Simulation summary

[r2SCAN+U, with Eu³⁺ and U = 5 eV] A-type dieuropium trioxide (space group P3̄m1), U: 5, valence: 3: uppermost filled 4f level position calculated with r2SCAN + Hubbard U = -3.7 eV, r2SCAN+U energy of the lowest unoccupied 4f state = 2.1 eV
[r2SCAN+U, with Eu³⁺ and U = 5 eV] double perovskite EuBa₂SbO₆, U: 5, valence: 3: uppermost filled 4f level position calculated with r2SCAN + Hubbard U = -3.1 eV, r2SCAN+U energy of the lowest unoccupied 4f state = 2.6 eV
[r2SCAN+U, with Eu³⁺ and U = 5 eV] europium hafnate (space group P4̄m2), U: 5, valence: 3: uppermost filled 4f level position calculated with r2SCAN + Hubbard U = -3.5 eV, r2SCAN+U energy of the lowest unoccupied 4f state = 2.2 eV
[r2SCAN+U, with Gd³⁺ and U = 5 eV] Y₃Gd₂P₄ (space group P3̄m1), U: 5, valence: 3: uppermost filled 4f level position calculated with r2SCAN + Hubbard U = -8.2 eV, r2SCAN+U energy of the lowest unoccupied 4f state = 3.6 eV
[r2SCAN+U, with Eu³⁺ and U = 5 eV] EuPO4 (space group I41/amd), U: 5, valence: 3: uppermost filled 4f level position calculated with r2SCAN + Hubbard U = -3.7 eV, r2SCAN+U energy of the lowest unoccupied 4f state = 2.1 eV
[r2SCAN+U, with Eu³⁺ and U = 5 eV] YEuLi₂O₄ (space group P2₁), U: 5, valence: 3: uppermost filled 4f level position calculated with r2SCAN + Hubbard U = -3.3 eV, r2SCAN+U energy of the lowest unoccupied 4f state = 2.6 eV
[r2SCAN+U, with Eu³⁺ and U = 5 eV] EuRbO₂ (space group R3̄m), U: 5, valence: 3: uppermost filled 4f level position calculated with r2SCAN + Hubbard U = -3.6 eV, r2SCAN+U energy of the lowest unoccupied 4f state = 2.2 eV
[r2SCAN+U, with Eu³⁺ and U = 5 eV] TaEuBa₂O₆ (space group R3̄), U: 5, valence: 3: uppermost filled 4f level position calculated with r2SCAN + Hubbard U = -3.0 eV, r2SCAN+U energy of the lowest unoccupied 4f state = 2.6 eV